CaPt₃O₆ in Cmmm, temperature: 300; Boltzmann equation in r2SCAN; average lattice thermal conductivity at 300 K from the Boltzmann transport equation with r2SCAN 42.72 W/m·K; 300 K lattice thermal conductivity (LTC) in the lowest-κ direction from r2SCAN Boltzmann transport calculations 35.48 W/m·K; lattice thermal conductivity anisotropy ratio κ_max/κ_min at 300 K (BTE, r2SCAN) 1.42; r2SCAN BTE mode-averaged phonon linewidth normalized by frequency at 300 K 0.58 %; relative coherence contribution to the lattice thermal conductivity at 300 K (BTE, r2SCAN) 0.38 %
Cd2SbAs in P21/c; r2SCAN+rVV10; mean atomic volume 26.2 Å3/atom
Cu₄Pt₃O₈ in R3̄m, temperature: 600, bands: hse06, carriers: holes, doping: 19; phonons at Γ and the response to a field (r2SCAN+U); effective polar-mode energy E_po 7 meV
Pd3Ag2Zn in P4/mmm, spin-orbit: if heavy; DFT (r2SCAN); minimum over directions of the phonon-limited resistivity ρ at 300 K (r2SCAN, with SOC correction if any) 2.55 uOhm cm; resistivity anisotropy ρ_max/ρ_min (r2SCAN, with any spin-orbit correction) 1.14; r2SCAN Ziman electron-phonon resistivity at 77 K, SOC-corrected where applicable 0.48 uOhm cm; relative increase in electron-phonon resistivity with temperature at 300 K in r²SCAN (spin-orbit correction included, if any) 0.353 % per K; Drude transport lifetime τ_tr at T = 300 K 44.2 fs; r2SCAN plasma frequency 6.45 eV